Simulation summary

Calculations on the third intermediate in the aqueous cleavage of the Si-N bond of SiF3-NHSi(NH2)3 (a cluster model of silicon nitride) by HF2⁻ (3 further explicit waters, etchant at 1 mol/L, associative path; at this point: adduct) with B3LYP-D4/C-PCM yield a Si-N distance (bond to the leaving group) of 1.976 Å.

Calculations on the third transition state in the aqueous cleavage of the Si-N bond of Si(OSiH3)(NH2)2-NHSiH3 (a cluster model of silicon oxynitride) by HO2⁻ (keeping its O-O bond) (3 further explicit waters, etchant at 1 mol/L, associative path; at this point: Si-N breaks) with B3LYP-D4/C-PCM yield a Si-N distance (bond to the leaving group) of 2.501 Å and a magnitude of the imaginary frequency of 111 cm-1.